DFT results

HSE06 gives interstitial N in InAl3P4 (P-43m) (an ordered alloy) (remark: a lower state may be missing; this method missed its lab check on levels) a luminescence band width at 300 K for capture of a hole by the defect with charge -1 of 0.46 eV.
DD-RSH-CAM gives interstitial Pt (Pt$_{\mathrm{i}}$) in zinc telluride (ZnTe) (remark: a lower state may be missing; a charge may not be stable; this method missed its lab check on levels) a full width at half maximum of the emission band at 300 K for electron capture at charge +1 of 0.23 eV.
HSE06 predicts that a Pd dopant on a Li site (Pd$_{\mathrm{Li}}$) in LiNbO3-type lithium tantalate (remark: a charge may not be stable) has a full width at half maximum of the emission band at 300 K for electron capture at charge +2 of 0.80 eV.
HSE06 predicts that interstitial W (W$_{\mathrm{i}}$) in ordered In$_{0.5}$Al$_{0.5}$P (P$\bar{4}$m2) (remark: a lower state may be missing; this method missed its lab check on levels) has a luminescence band width at 300 K for capture of a hole by the defect with charge 0 of 0.24 eV.
DD-RSH-CAM predicts that a Mo dopant on a Cd site (Mo$_{\mathrm{Cd}}$) in ordered Mg$_{0.75}$Cd$_{0.25}$Te (P$\bar{4}$3m) (ordered alloy) has a full width at half maximum of the emission band at 300 K for electron capture at charge +1 of 0.34 eV.
DD-RSH-CAM gives interstitial Ni (Ni$_{\mathrm{i}}$) in zinc-blende cadmium sulphide (F$\bar{4}$3m) (remark: a lower state may be missing; this method missed its lab check on levels) a luminescence band width at 300 K for capture of a hole by the defect with charge +1 of 0.42 eV.
DD-RSH-CAM predicts that a Li dopant on an Al site (Li$_{\mathrm{Al}}$) in magnesium aluminate spinel (Fd$\bar{3}$m) has a full width at half maximum of the emission band at 300 K for electron capture at charge -1 of 0.87 eV.
DD-RSH-CAM gives a Ba dopant on an Al site (Ba$_{\mathrm{Al}}$) in ordered Ga$_{0.25}$Al$_{0.75}$P (P$\bar{4}$3m) (ordered alloy) (remark: a lower state may be missing; this method missed its lab check on levels) a full width at half maximum of the emission band at 300 K for electron capture at charge 0 of 0.26 eV.
DD-RSH-CAM gives a B dopant on a Se site (B$_{\mathrm{Se}}$) in ordered Mg$_{0.5}$Zn$_{0.5}$Se (P$\bar{4}$m2) (ordered alloy) a luminescence band width at 300 K for capture of a hole by the defect with charge -1 of 0.46 eV.
DD-RSH-CAM gives interstitial W (W$_{\mathrm{i}}$) in rutile magnesium fluoride (remark: a lower state may be missing; this method missed its lab check on levels) a full width at half maximum of the emission band at 300 K for electron capture at charge +4 of 0.95 eV.
DD-RSH-CAM predicts that Co on Dy's site in Dy2O3 (Ia-3) (on the 8a site with 6 O neighbours at a mean 2.28 Å) (remark: this method missed its lab check on levels) has a full width at half maximum of the emission band at 300 K for electron capture at charge 0 of 0.77 eV.
HSE06 predicts that interstitial Mo (Mo$_{\mathrm{i}}$) in ordered Ga$_{0.5}$Al$_{0.5}$Sb (P$\bar{4}$m2) (ordered alloy) (remark: a lower state may be missing; this method missed its lab check on levels) has a full width at half maximum of the emission band at 300 K for electron capture at charge +1 of 0.17 eV.
DD-RSH-CAM gives interstitial Co (Co$_{\mathrm{i}}$) in ordered inverse spinel zinc orthostannate (P4$_{1}$22) (remark: a lower state may be missing; the guest may have taken a host atom's site; this method missed its lab check on levels) a full width at half maximum of the emission band at 300 K for electron capture at charge +3 of 0.71 eV.
HSE06 predicts that interstitial Ta (Ta$_{\mathrm{i}}$) in cubic lanthana (Ia$\bar{3}$) (remark: a lower state may be missing; an unsure finite-size correction; a charge may not be stable; this method missed its lab check on levels) has a luminescence band width at 300 K for capture of a hole by the defect with charge +4 of 0.70 eV.